Al_Si defect near the polar-face SiO2/4H-SiC interface, SiO2 on carbon-face (000-1) 4H-SiC, site in the SiC 1.4 Å away from interface 2, with 4 nearest-neighbour C | HISS (remark: one site in one model; shallow levels aren't counted) | most stable defect charge state at the valence-band edge of 4H-SiC 0.00 e | most stable charge state when E_F lies at the CBM of 4H-SiC -1 e